First-principles data

Sr$_2$Pd$_3$Sb (space group R$\bar{3}$m) was studied in r2SCAN, where its average partial charge on strontium by Bader partitioning equals 1.33 e, its average partial charge on palladium by Bader partitioning equals -0.75 e and its average partial charge on antimony by Bader partitioning equals -0.40 e.
Mg$_3$NiAg$_2$ (space group P4/mmm) was studied in r2SCAN, where its average partial charge on magnesium by Bader partitioning equals 1.55 e, its average partial charge on nickel by Bader partitioning equals -1.80 e and its average partial charge on silver by Bader partitioning equals -1.43 e.
Within r2SCAN, VZn$_2$ (space group I4/mmm) is found to have an average partial charge on vanadium by Bader partitioning of 0.62 e and an average partial charge on zinc by Bader partitioning of -0.31 e.
La$_2$AuZn$_7$ (space group P$\bar{4}$m2) was studied in r2SCAN, where its average partial charge on lanthanum by Bader partitioning equals 1.54 e, its average partial charge on gold by Bader partitioning equals -1.06 e and its average partial charge on zinc by Bader partitioning equals -0.29 e.
Within r2SCAN, Mg12In6Al (space group R-3) is found to have an average partial charge on magnesium by Bader partitioning of 1.28 e, an average partial charge on indium by Bader partitioning of -2.32 e and an average partial charge on aluminum by Bader partitioning of -1.43 e.
Within r2SCAN, Fe$_{13}$Pt$_3$ (space group Amm2) is found to have an average partial charge on iron by Bader partitioning of 0.23 e and an average partial charge on platinum by Bader partitioning of -0.99 e.
Within r2SCAN, Sc$_2$PdZn$_6$ (space group C2/m) is found to have an average partial charge on scandium by Bader partitioning of 1.56 e, an average partial charge on palladium by Bader partitioning of -1.20 e and an average partial charge on zinc by Bader partitioning of -0.32 e.
Within r2SCAN, FrAuTl$_2$ (space group Cmcm) is found to have an average partial charge on francium by Bader partitioning of 0.68 e, an average partial charge on gold by Bader partitioning of -0.72 e and an average partial charge on thallium by Bader partitioning of 0.02 e.
Within r2SCAN, SmMn$_6$Ge$_6$ (space group P6/mmm) is found to have an average partial charge on samarium by Bader partitioning of 1.43 e, an average partial charge on manganese by Bader partitioning of 0.27 e and an average partial charge on germanium by Bader partitioning of -0.51 e.
Within r2SCAN, Au$_2$HfAl (space group Fm$\bar{3}$m) is found to have an average partial charge on gold by Bader partitioning of -1.61 e, an average partial charge on hafnium by Bader partitioning of 1.83 e and an average partial charge on aluminum by Bader partitioning of 1.38 e.
Within r2SCAN, CrMn$_2$Co (space group P4/mmm) is found to have an average partial charge on chromium by Bader partitioning of 0.22 e, an average partial charge on manganese by Bader partitioning of 0.16 e and an average partial charge on cobalt by Bader partitioning of -0.53 e.
Sc$_2$ZrCu$_4$Si$_4$ (space group Immm) was studied in r2SCAN, where its average partial charge on scandium by Bader partitioning equals 1.56 e, its average partial charge on zirconium by Bader partitioning equals 1.54 e, its average partial charge on copper by Bader partitioning equals -0.39 e and its average partial charge on silicon by Bader partitioning equals -0.77 e.
NiRhPd (space group Cm) was studied in r2SCAN, where its average partial charge on nickel by Bader partitioning equals 0.23 e, its average partial charge on rhodium by Bader partitioning equals -0.07 e and its average partial charge on palladium by Bader partitioning equals -0.16 e.
Sc$_5$Se$_2$ (space group C2/c) was studied in r2SCAN, where its average partial charge on scandium by Bader partitioning equals 0.73 e and its average partial charge on selenium by Bader partitioning equals -1.84 e.
Within r²SCAN+U, RbMnPuBr$_6$ (space group P$\bar{3}$1c) is found to have an average partial charge on rubidium by Bader partitioning of 0.88 e, an average partial charge on manganese by Bader partitioning of 1.37 e, an average partial charge on plutonium by Bader partitioning of 1.96 e and an average partial charge on bromine by Bader partitioning of -0.70 e.
Sr$_3$La$_4$O$_9$ (space group R3) was studied in r2SCAN, where its average partial charge on strontium by Bader partitioning equals 1.58 e, its average partial charge on lanthanum by Bader partitioning equals 2.05 e and its average partial charge on oxygen by Bader partitioning equals -1.44 e.
Within r2SCAN, RbCoNbS$_3$ (space group P2$_1$/m) is found to have an average partial charge on rubidium by Bader partitioning of 0.82 e, an average partial charge on cobalt by Bader partitioning of 0.49 e, an average partial charge on niobium by Bader partitioning of 1.82 e and an average partial charge on sulfur by Bader partitioning of -1.04 e.
NbN (space group P$\bar{6}$2m) was studied in r2SCAN, where its average partial charge on niobium by Bader partitioning equals 1.64 e and its average partial charge on nitrogen by Bader partitioning equals -1.64 e.
Within r2SCAN, Ta$_2$Co$_3$Ni$_2$ (space group C2/m) is found to have an average partial charge on tantalum by Bader partitioning of 1.17 e, an average partial charge on cobalt by Bader partitioning of -0.38 e and an average partial charge on nickel by Bader partitioning of -0.60 e.
Within r²SCAN+U+rVV10, HgFeCl$_2$ (space group C2/m) is found to have an average partial charge on mercury by Bader partitioning of 0.02 e, an average partial charge on iron by Bader partitioning of 1.35 e and an average partial charge on chlorine by Bader partitioning of -0.69 e.
SrMgAuZn$_2$ (space group Imm2) was studied in r2SCAN, where its average partial charge on strontium by Bader partitioning equals 1.39 e, its average partial charge on magnesium by Bader partitioning equals 1.44 e, its average partial charge on gold by Bader partitioning equals -1.64 e and its average partial charge on zinc by Bader partitioning equals -0.59 e.
Within r2SCAN, NiZn2 (space group Cmcm) is found to have an average partial charge on nickel by Bader partitioning of -0.30 e and an average partial charge on zinc by Bader partitioning of 0.15 e.
Bi$_2$MnRuO$_8$ (space group Cmmm) was studied in r²SCAN+U, where its average partial charge on bismuth by Bader partitioning equals 2.41 e, its average partial charge on manganese by Bader partitioning equals 1.82 e, its average partial charge on ruthenium by Bader partitioning equals 1.99 e and its average partial charge on oxygen by Bader partitioning equals -1.08 e.
YZrTe$_4$ (space group P2/m) was studied in r²SCAN+rVV10, where its average partial charge on yttrium by Bader partitioning equals 1.78 e, its average partial charge on zirconium by Bader partitioning equals 1.77 e and its average partial charge on tellurium by Bader partitioning equals -0.89 e.